Calculated properties

Within r²SCAN, an interfacial N dangling bond backed by two Ga and one Al, with F added, in Si3N4 on the polar faces of Al0.25Ga0.75N (1.1 Å into the Al0.25Ga0.75N from interface 2, the N face, (000-1), of Al0.25Ga0.75N against Si3N4) (remark: one site in one model; the site was built around H, so may be tight; a lower structure may be missing; the passivant doesn't stay bonded at the defect; the defect moves or rebonds away from this site; not checked against measurements) is found to have a ΔEb (positive if bound) with respect to F_i 6.0 Å deep in the Al0.25Ga0.75N, EF at midgap(Al0.25Ga0.75N) of 0.80 eV and an E_bind(F) w.r.t. F_i 6.0 Å into Al0.25Ga0.75N, positive if bound, EF at CBM(Al0.25Ga0.75N) of 0.74 eV.